DFT results

| formula | space group | measured | functional | remark | result |
|---|---|---|---|---|---|
| Li3NdHo2Se6 | C2/m | - | DFT (r2SCAN) | - | first-neighbor distance r(Li–Se) 2.78 Å; first-neighbor distance r(Ho–Se) 2.85 Å; first-neighbor distance r(Nd–Se) 2.93 Å |
| cubic Cu<sub>3</sub>Co<sub>4</sub>ZrO<sub>12</sub> | Im-3 | - | r2SCAN+U | - | on-site magnetic moment m_Cu 0.20 μ_B; on-site magnetic moment m_Co 0.09 μ_B |
| monoclinic BaNdInO<sub>4</sub> | P2<sub>1</sub>/c | - | hybrid DFT (HSE06) | 4f levels left out | computed electronic band gap 4.18 eV |
| monoclinic CdIr<sub>2</sub>F<sub>12</sub> | C2/c | - | DFT (r2SCAN) | - | energy above the convex hull 0.0 meV/atom; E<sub>coh</sub> per atom 3.55 eV per atom; ρ 5.70 g/cm³; SOC-corrected formation energy -1.853 eV per atom |
| langasite-type SNGS | - | density = 4.65 g/cm³ (langasite type, single crystal, 298 K) | DFT (r2SCAN) | - | modulus of rigidity (G) 50.0 GPa; modulus of elasticity 129 GPa; ν 0.29; ρ 4.63 g/cm³; bulk modulus (K) 103 GPa; universal anisotropy 0.10 |
| orthorhombic strontium orthostannate | Pbam | - | r2SCAN shifted to the HSE06 gap | - | n(0) 1.88; high-frequency dielectric constant ε<sub>∞</sub> 3.52; index of refraction n for 589 nm light 1.91; birefringence Δn at long wavelengths 0.044; birefringence at 589 nm 0.047; Abbe number V<sub>d</sub> 36 |
| orthorhombic Ti<sub>3</sub>PtN | Cmcm | - | DFT (r2SCAN) | - | ρλ along the worst axis 23.8 ×10⁻¹⁶ Ω m² |
| orthorhombic Sc<sub>5</sub>NiGa<sub>2</sub> | Pbam | - | DFT (r2SCAN) | - | occupation n_4p per Ga atom 2.8; gallium 4p band centre (filled states only, Fermi level at zero) -1.89 eV |